rev-vdW-DF2 gives NiBrI in R3m (under biaxial strain of +1% in the (0001) plane) a largest local spin magnetic moment μ_spin of 1.236 Bohr magnetons, a strain energy of 1.371 meV/atom and a mean in-plane stress (negative in compression) of 0.928 GPa.